DFT results

Within r2SCAN, V₂Zn (space group Fmmm) is found to have an interband contribution to ε2 at 0.5 eV of 57, an interband contribution to ε2 at 0.75 eV of 58, an interband contribution to ε2 at 1 eV of 31, an interband contribution to ε2 at 1.25 eV of 26, an interband contribution to ε2 at 1.5 eV of 30 and an interband contribution to ε2 at 2 eV of 22.